Computed values

a-GaZnO (Ga:Zn = 2:1), O atom (of a hydroxyl; neighbours Zn at 1.91 Å (which has 4 O), Ga at 2.03 Å (5 O); H at 0.974 Å; 0.97 Å from the defect) at interstitial H (charge +1; as a hydroxyl; nearest metals Zn at 2.4 Å, Zn at 2.5 Å, Ga at 2.6 Å, Zn at 2.7 Å and Ga at 3.0 Å) / HSE06 on r2SCAN geometries (remark: such values missed their lab check; a learned potential made the glass; includes a lasting rearrangement of the glass; the sign means little, as η is near 1) / C_Q (e²qQ/h) of ¹⁷O 6.13 MHz / η (EFG) 0.78
monoclinic (P21/c) Hf0.5Zr0.5O2 with Y on 6.25% of the cation sites and W on 3.12% of the cation sites, stress-free, one quasi-random Zr15Hf14Y2WO64 cell / r2SCAN+rVV10 / mean Y charge state from Bader partitioning, positive for electron loss 2.24 e / mean Hf charge state from Bader partitioning, positive for electron loss 2.72 e / mean Zr charge state from Bader partitioning, positive for electron loss 2.68 e / mean W charge state from Bader partitioning, positive for electron loss 3.13 e / mean O charge state from Bader partitioning, positive for electron loss -1.34 e
bare, unpassivated (0001) surface of the α polymorph of Al$_2$O$_3$, Cl atom (in Cl5W; bonded to W, and to Al of the surface; Cl-W 2.53 Å, Cl-surface Al 2.29 Å) of reacted WCl6 (split into Cl5OW (with O from the slab, on Al) and Cl (on Al)), surface coverage 0.73 nm⁻² / r2SCAN+rVV10 (remark: other products may be lower) / height along the surface normal, measured from the adsorbate-free slab's topmost heavy atom 2.6 Å
CH3CH2OH adsorbed on Ru(0001) precovered with 1.3 dmbd per nm², 1.59 nm² cell, dmbd: 2,3-dimethylbutadiene / r2SCAN+rVV10//rev-vdW-DF2 (remark: the same calculation in rev-vdW-DF2 missed its lab check on clean surfaces) / adsorbate binding energy (negative = attractive) -0.91 eV
C [Fd-3m], Au on C's site, charge +1, spin 1, about C3v symmetry, nucleus: C with 4 C at 1.52 to 1.55 Å, 3.94 Å from the atom with the most spin, mean of 6 alike / HSE06 / A(¹³C) principal value (smallest in magnitude) 14.3 MHz / principal ¹³C hyperfine coupling constant of intermediate magnitude 14.3 MHz / principal ¹³C hyperfine coupling constant of largest magnitude 21.0 MHz / part of the ¹³C hyperfine constant a$_{iso}$ due to core-electron spin polarization -1.96 MHz
alpha-quartz SiO$_2$, Mg$_\text{Si}$–H$_\text{i}$, most stable configuration of each charge state / HSE06 (remark: the supercell may bias an open shell's anisotropy; not checked against measurements) / formation energy change ΔE$_{form}$ of the defect in charge state 0 for a -1.5% hydrostatic change in cell volume 86 meV / formation energy change ΔE$_{form}$ of the defect in charge state 0 for a +1.5% hydrostatic change in cell volume -88 meV / ΔE$_{form}$ (-2% biaxial strain, (001) plane, q = 0) 281 meV / ΔE$_{form}$ (+2% biaxial strain, (001) plane, q = 0) -323 meV / change in defect formation energy at -1% strain under uniaxial stress along [100] for charge state 0, most favorable orientation 11 meV / change in defect formation energy at +1% strain under uniaxial stress along [100] for charge state 0, most favorable orientation -109 meV
monoclinic HfO$_2$, Sr$_\text{Hf}$–W$_\text{Hf}$, charge -2, spin 1, about C1 symmetry, nucleus: W with 7 O at 1.95 to 2.24 Å, part of the defect and with the most spin / PBEsol on HSE06 geometries (remark: transition-metal guests' couplings missed their lab check; the orbital term is left out, and may be large; the isotropic part lacks core polarization) / anisotropic ¹⁸³W hyperfine coupling constant b (A∥ = a + 2b) 9.88 MHz
reaction Ti(CH3)2Cp2* + H* → Ti(CH3)Cp2* + CH4* on N/Ti-terminated TiN(100) / rev-vdW-DF2 / TS Ti···C distance (bond cleavage) 2.75 Å / C–H distance in the transition state, forming bond 1.54 Å / imaginary frequency of the transition state (magnitude, rigid slab) 1168 1/cm / net Bader charge on the adsorbate in the activated complex -0.15 e / ZPVE correction to the forward barrier height 0.00 eV